Calculated properties

Compound & System & Theory & Remark & Binding energy (positive if bound) relative to interstitial H 5.7 Å into the GaN (Fermi level at the VBM of GaN) [eV] & Binding energy (positive if bound) relative to interstitial H 5.7 Å into the GaN (Fermi level at mid-gap of GaN) [eV] \\
\hline
Ga dangling bond (backed by three N) with added H near the interface of SiO2 on GaN(1-100) & 0.6 Å into the GaN from interface 1 & HSE06 hybrid DFT & one site in one model; a lower structure may be missing; the passivant doesn't stay bonded at the defect; the defect moves or rebonds away from this site; not checked against measurements & 1.19 & 1.19 \\